DFT results

- In1 Mg1 S4 Y1 (Imma), holes: HSE06+SOC maximum power factor per unit relaxation time (PF/τ) for Seebeck magnitudes ≥ 100 μV/K at 300 K 12 ×10¹⁰ W/(m K² s)